compound & space group & system & lab value & theory & remark & surface energy [J/m²] \\
\hline
ScZrRuCo & P4mm, No. 99 & (110) surface plane, 4.5 Å slab & - & DFT (r2SCAN) & doubtful: it includes the strain energy of another functional's geometry & 2.02 \\
Y$_{2}$SnC & P6$_{3}$/mmc, No. 194 & (10$\bar{1}$0) surface plane, 9.3 Å slab & - & DFT (r2SCAN) & - & 1.37 \\
WPt$_{5}$Zn$_{4}$ & P4/mmm, No. 123 & (101) surface plane, 5.5 Å slab & - & HSE03 & doubtful: it includes the strain energy of another functional's geometry & 1.68 \\
SrNiCu$_{2}$ & R3m, No. 160 & (11$\bar{2}$0) surface plane, 8.2 Å slab & - & DFT (r2SCAN) & - & 1.17 \\
Pd$_{8}$Si$_{2}$P & C2/m, No. 12 & (110) surface plane, 3.9 Å slab & - & HSEsol & doubtful: it includes the strain energy of another functional's geometry & 1.67 \\
cadmium oxide & Pm$\bar{3}$n, No. 223 & (111) surface plane, 5.4 Å slab & CdO (Fm-3m): mean surface energy = 0.5 J/m² (rough surface enthalpy from heat of dissolution of powder, heat of solution calorimetry) & N12 & - & 0.56 \\
NaMg$_{2}$InSe$_{4}$ & I$\bar{4}$2m, No. 121 & (100) surface plane, 12.5 Å slab & - & r²SCAN+D3(BJ) & - & 0.75 \\
LaAlSi$_{2}$ & P$\bar{3}$m1, No. 164 & (11$\bar{2}$0) surface plane, 6.2 Å slab & - & HISS+SOC & doubtful: it includes the strain energy of another functional's geometry & 0.99 \\
Ta$_{8}$Cr & I4/mmm, No. 139 & (110) surface plane, 6.9 Å slab & - & vdW-DF3-opt2 & doubtful: it includes the strain energy of another functional's geometry & 2.63 \\
Sm$_{3}$SbO$_{3}$ & C2/m, No. 12 & (100) surface plane, 11.9 Å slab & - & DFT (PBEsol) & - & 0.60 \\
CaZnO$_{2}$ & P3$_{1}$21, No. 152 & (10$\bar{1}$0) surface plane, 15.7 Å slab & - & PBEsol+D3(BJ) & doubtful: it includes the strain energy of another functional's geometry & 1.45 \\
Ta$_{2}$AgAl$_{3}$ & P6$_{3}$/mmc, No. 194 & (10$\bar{1}$0) surface plane, 9.0 Å slab & - & SOGGA & doubtful: it includes the strain energy of another functional's geometry & 2.31 \\
Sr$_{2}$Cu & C2/m, No. 12 & (010) surface plane, 6.4 Å slab & - & vdW-DF3-opt2 & doubtful: it includes the strain energy of another functional's geometry & 0.58 \\
tetragonal CsAuBr3 perovskite & I4/mmm & (100) surface, 11.5 Å film & - & PET-OMat-S (machine-learned potential) & - & 0.06 \\
Ca2V2O7 & C2/m & (110) surface, 16.7 Å film & - & MACE-MPA-0 (machine-learned potential) & - & 0.52 \\
EuHg & Pm$\bar{3}$m, No. 221 & (110) surface plane, 5.4 Å slab & - & HISS & doubtful: it includes the strain energy of another functional's geometry & 0.55 \\
double perovskite Y$_{2}$CoMnO$_{6}$ & - & (010) surface plane, 8.3 Å slab & - & hybrid DFT (HSE06) & doubtful: it includes the strain energy of another functional's geometry & 1.53 \\
ZrNiGe half-Heusler & - & (110) surface plane, 10.3 Å slab & - & r²SCAN+rVV10 & - & 2.51 \\
In$_{4}$NP$_{2}$As & Cm, No. 8 & (010) surface plane, 8.0 Å slab & - & r²SCAN+rVV10 & - & 0.72 \\
Ti$_{2}$AgAl$_{3}$ & Cmmm, No. 65 & (010) surface plane, 6.2 Å slab & - & PET-OMat-S (machine-learned potential) & - & 1.73 \\
GaB$_{4}$As$_{5}$ & Imm2, No. 44 & (100) surface plane, 3.5 Å slab & - & WC & doubtful: it includes the strain energy of another functional's geometry & 0.94 \\
YBiO$_{4}$ & C2/c, No. 15 & (010) surface plane, 11.0 Å slab & - & DFT (PBEsol) & - & 1.41 \\
Hf2Ni2Sn & P42/mnm & (100) surface, 7.0 Å film & - & hybrid DFT (HSE06) & doubtful: it includes the strain energy of another functional's geometry & 2.02 \\
MgIr$_{2}$In & Fm$\bar{3}$m, No. 225 & (110) surface plane, 11.1 Å slab & - & DFT (PBEsol) & - & 1.86 \\
Tl$_{4}$InBr$_{5}$ & I4/m, No. 87 & (100) surface plane, 20.7 Å slab & - & PET-MAD-S 1.6 (machine-learned potential) & - & 0.11 \\
Ti$_{2}$W$_{2}$C$_{3}$ & C2/m, No. 12 & (001) surface plane, 10.3 Å slab & - & SOGGA & doubtful: it includes the strain energy of another functional's geometry & 3.11 \\
CsCaInBr$_{6}$ & P312, No. 149 & (11$\bar{2}$0) surface plane, 10.8 Å slab & - & DFT (r2SCAN) & - & 0.17 \\
Pt$_{4}$Cu$_{3}$Al$_{3}$ & P3m1, No. 156 & (11$\bar{2}$0) surface plane, 6.2 Å slab & - & r²SCAN+SOC & doubtful: it includes the strain energy of another functional's geometry & 1.50 \\
Mg$_{6}$In$_{2}$Ga & P$\bar{6}$2m, No. 189 & (10$\bar{1}$0) surface plane, 20.8 Å slab & - & DFT (LDA) & doubtful: it includes the strain energy of another functional's geometry & 0.72 \\
HfZr$_{4}$N & P$\bar{1}$, No. 2 & (110) surface plane, 7.4 Å slab & - & hybrid DFT (HSE06) & doubtful: it includes the strain energy of another functional's geometry & 1.95 \\
NiCuSb$_{2}$ & P$\bar{3}$m1, No. 164 & (10$\bar{1}$0) surface plane, 10.5 Å slab & - & PET-MAD-S 1.6 (machine-learned potential) & - & 0.77 \\
LuSn$_{2}$ & Cmcm, No. 63 & (001) surface plane, 8.5 Å slab & - & r²SCAN+SOC & - & 0.92 \\